Computed values

Compound	Symmetry	Case	Method	Volume per atom [Å^3/atom]
Mg7ZnSe6Te2	Amm2	-	DFT (PBEsol)	27.2
Sn2STe	P4/mmm	-	MACE-MPA-0 (machine-learned potential)	29.1
Ti7NbN8	C2/m	+1% uniaxial strain along [100]	DFT (PBEsol)	9.5
TiNbSi4	F222	+0.5% isotropic strain within the (100) plane	DFT (PBEsol)	14.2